Simulation summary

Compound	Space group	Theory	Result
Zr2(PO4)2(SeO4)	Cc	r²SCAN shifted to the HSE06 gap	RI at 589 nm (vibration direction 44° from a) 1.67; refractive index at 589 nm for light polarized along b 1.69; refractive index at 10° from [001] at a wavelength of 589 nm 1.69
SrRh5P3	Cmcm	r2SCAN	calculated band-gap energy 0.00 eV
KCoO2	P4/nmm	r²SCAN+U shifted to the HSE06 gap	refractive index n (λ → ∞) 1.93; electronic dielectric constant 3.73; refractive index n (λ = 589 nm) 2.01; birefringence Δn at long wavelengths 0.172; birefringence value (Δn) at λ = 589 nm 0.187; Abbe number V_d 14
C17H16BrNO	P21	r2SCAN	band gap E_g neglecting spin-orbit coupling (r2SCAN) 2.62 eV